{"formula": "low-density a-InGaZnO4 (ρ = 5.24 g/cm³)", "case": "Ga atom (with a share of the trapped electrons; neighbours O at 1.84, 2.00 and 2.08 Å; nearest metal Zn at 2.75 Å; 1.44 Å from the defect) at an O vacancy (charge 0; the missing O was bonded to 1 Ga and 2 Zn; nearest metals Ga at 1.4 Å, Zn at 1.6 Å, Zn at 2.4 Å, Zn at 3.2 Å and In at 3.5 Å)", "xc": "HSE06 ΔSCF on r2SCAN geometries", "remark": "not checked against measurements; a learned potential made the glass", "ΔBE(Ga 2p) relative to the Ga mean in the defect-free film [eV]": -0.26}